First-principles data

crystal	symmetry	system	theory	remark	absolute Seebeck coefficient S(T = 300 K) at doping level N = 1e+18 cm⁻³ [μV K⁻¹]	absolute Seebeck coefficient S(T = 300 K) at doping level N = 1e+19 cm⁻³ [μV K⁻¹]	absolute Seebeck coefficient S(T = 300 K) at doping level N = 1e+20 cm⁻³ [μV K⁻¹]	absolute Seebeck coefficient S(T = 300 K) at doping level N = 1e+21 cm⁻³ [μV K⁻¹]
LiSbO3	Pnna	holes	r2SCAN with spin–orbit coupling	-	647	449	256	93
SrTi(AsO4)2	C2/m	electrons	r2SCAN with spin–orbit coupling	-	-609	-411	-214	-46
CaP3	P-1	holes	r2SCAN with spin–orbit coupling	The undoped crystal's own electrons and holes change the coefficient by 10 μV/K or more up to 10¹⁹ per cm³ at 300 K, up to 10²⁰ at 600 K and up to 10²⁰ at 900 K, and the second set's often at heavier doping and lower temperature too. Those values, of which some even have their sign reversed, hang on the gap, and on giving electrons and holes the same relaxation time. r2SCAN usually makes a gap too narrow. HSE06 gives these bands a gap of 0.33 eV	35	151	90	29
BiTaO4	P-1	holes	r2SCAN with spin–orbit coupling	-	588	390	198	48